Simulation summary

* Ni2TeO6 (space group P42/mnm): r²SCAN+U DOS at EF 0.17 per eV per atom
* L10 TiGa (space group P4/mmm): r²SCAN DOS at EF 0.61 per eV per atom
* Ir1 V5 W2 (space group I4/mmm, #139): r²SCAN DOS at EF 0.41 per eV per atom
* Ag1 Au6 Sr2 Zn1 (space group C2/m, #12): r²SCAN DOS at EF 0.35 per eV per atom
* In5 Mg4 (space group I4/mmm, #139): r²SCAN DOS at EF 0.33 per eV per atom
* Ag3 Au1 In1 (space group Pnma, #62): r²SCAN DOS at EF 0.32 per eV per atom
* V4MoRh5 (space group P4/mmm): r²SCAN DOS at EF 0.82 per eV per atom
* Zr4Ni (space group C2/m): r²SCAN DOS at EF 1.04 per eV per atom
* Ag3 Mg2 Zn2 (space group C2/m, #12): r²SCAN DOS at EF 0.27 per eV per atom
* Ba3Fe2Sn7 (space group Cmmm): r²SCAN DOS at EF 0.55 per eV per atom
* CaGaTeO6 (space group P-31c): r²SCAN DOS at EF 0.67 per eV per atom
* Ag3 Pd4 Zn1 (space group I4/mmm, #139): r²SCAN DOS at EF 0.23 per eV per atom